Compound	Case	Theory	Remark	Result
aqueous oxidation of the Si-Si bond of SiF3-SiH2PH2 (a cluster model of phosphorus-doped silicon) by peracetic acid	3 further explicit waters, etchant at 1 mol/L, multistep oxidation	ωB97M-V/SMD//B3LYP-D4	this method missed its lab check	free energy of activation ΔG_act (25 °C, max. rise from reactants or any prior minimum) 52.9 kJ/mol; log10 of the Eyring rate constant per bond (s⁻¹) at 25 °C and 1 M etchant 3.5; log_10 of the per-bond second-order Eyring rate constant (M⁻¹ s⁻¹) at 25 °C in the dilute limit 3.5
the aqueous oxidation of the Si-Ge bond of Si(OH)-Ge at a corner of a ten-atom cage cut from silicon and capped with H, as on a (111) face, with Si elsewhere (a cluster model of SiGe) by H2O2	3 further explicit waters, etchant at 1 mol/L, multistep oxidation	r²SCAN-D4/SMD//B3LYP-D4	this method missed its lab check; in ωB97M-V/SMD it lies below a neighboring minimum, so is no barrier from that side	ΔG‡(TS1) vs. separated reactants (Si–O formation + H transfer, 25 °C) 56.9 kJ/mol